Within r2SCAN, a neutral O vacancy (next to 1 Mo) in La3MoO6 (R-3) (40-atom cell, from the pure elements) (remark: not the ground state) is found to have a formation energy of 6.19 eV. V_Rh⁰ in NiCo₂Rh (P4mm) (32-atom cell, from the pure elements) was studied in PBEsol, where its formation energy equals 1.31 eV. Within LDA, V_Te⁰ (site 2 of 6) in Ge₃BiGaTe₆ (Cm) (33-atom cell, from the pure elements) is found to have a formation energy of 1.15 eV. V_Cu⁰ in CuAg₃ (P4/nmm) (32-atom cell, Cu-rich) was studied in r2SCAN+SOC (remark: doubtful: it includes the strain energy of another functional's geometry), where its formation energy equals 0.65 eV. A neutral Au vacancy (site 2 of 5) in Au12CuIn3 (P4/mmm) (32-atom cell, from the pure elements) was studied in WC (remark: doubtful: it includes the strain energy of another functional's geometry), where its formation energy equals 0.70 eV. Within r2SCAN, a neutral Ni vacancy (next to 9 Ni and 2 P) in LaNi8P2 (C2/m) (33-atom cell, from the pure elements) is found to have a formation energy of 1.17 eV. Within PBEsol, Al_In⁰ in Al₅InP₂As₄ (P3m1) (48-atom cell, from the pure elements) is found to have a formation energy of -0.73 eV. P_In⁰ (site 2 of 8) in In₈P₃As₅ (R3m) (48-atom cell, from the pure elements) was studied in HSE06 (remark: doubtful: it includes the strain energy of another functional's geometry), where its formation energy equals 2.75 eV. Within r2SCAN+SOC, a neutral Ag-on-Cu antisite in Ag4Cu (I4/mmm) (25-atom cell, Cu-rich) is found to have a formation energy of -0.10 eV. Within PBEsol, Zn_Ag⁰ in Al₂Zn₃Ag₂ (C2/m) (28-atom cell, from the pure elements) is found to have a formation energy of 0.21 eV. Within r2SCAN, a neutral Sc-on-Pt antisite in Sc4IrPt2Zn (R-3m) (32-atom cell, from the pure elements) is found to have a formation energy of 3.31 eV. Within HSE06, a neutral Mo-on-Re antisite (site 2 of 2) in a sheet of MoReS4 (36-atom cell, from the pure elements) (remark: doubtful: it includes the strain energy of another functional's geometry) is found to have a formation energy of -1.00 eV.